First-principles data

Crystal, Space group, System, Theory, Remark, Result
Au2Pd, -, "(001)-oriented film, thickness t ≈ 12 Å", LDA+SOC, -, density of states within about 0.2 eV of the Fermi energy 0.468 states/eV per atom
thorium diantimonide(100) slab, No. 129, film thickness 4.4 Å, rev-vdW-DF2, -, density of states within about 0.2 eV of the Fermi energy 0.500 states/eV per atom
Sn2NaAs2(11-20) slab, No. 166, film thickness 8.1 Å, r²SCAN+SOC, -, density of states within about 0.2 eV of the Fermi energy 0.523 states/eV per atom
CoFe2Mn2, No. 12, -, DFT-PBEsol, -, density of states within about 0.2 eV of the Fermi energy 1.368 states/eV per atom; spin polarization around the Fermi energy 15.23 %; largest local magnetic moment (spin contribution) 2.189 Bohr magnetons
B2 AuMg(110) slab, -, film thickness 9.2 Å, DFT-PBEsol, doubtful, density of states within about 0.2 eV of the Fermi energy 0.369 states/eV per atom
VSn3S8, P-3m1, "sheet, 2 layers", PBE+D3(BJ), "doubtful: the cells may differ in a second way, such as a distortion that only some of them made, so their differences needn't come from the stated change", density of states within about 0.2 eV of the Fermi energy 0.261 states/eV per atom; spin polarization around the Fermi energy 90.94 %; largest local magnetic moment (spin contribution) 0.911 Bohr magnetons
cobalt monoaluminide(100) slab, No. 59, film thickness 8.0 Å, DFT-PBE, -, density of states within about 0.2 eV of the Fermi energy 0.983 states/eV per atom; spin polarization around the Fermi energy -32.61 %; largest local magnetic moment (spin contribution) 1.097 Bohr magnetons
tantalum(IV) carbide, -, "(001)-oriented film, roughly 11 Å in thickness, outermost Ta sites occupied by V", DFT-PBE, -, density of states within about 0.2 eV of the Fermi energy 0.447 states/eV per atom
CuY, -, "(110)-oriented film, roughly 7 Å in thickness, outermost Y sites occupied by Zn", DFT-PBE, -, density of states within about 0.2 eV of the Fermi energy 0.624 states/eV per atom
V2CO, No. 166, -, DFT-PBE, -, density of states within about 0.2 eV of the Fermi energy 0.498 states/eV per atom; Fermi velocity averaged over the Fermi surface 4.173 10⁵ m/s
HfTiGe2, Amm2, "(010) surface, 5.7 Å film", DFT-PBEsol, -, density of states within about 0.2 eV of the Fermi energy 0.874 states/eV per atom
Fe3Ni, Cmmm, "(010) surface, 5.8 Å film", DFT-PBEsol, -, density of states within about 0.2 eV of the Fermi energy 0.898 states/eV per atom; spin polarization around the Fermi energy -52.58 %; largest local magnetic moment (spin contribution) 2.807 Bohr magnetons